DFT results

RhBr₃ [Pnma], (021) surface plane
functional: r²SCAN+U+rVV10
surface formation energy: 0.14 J m-2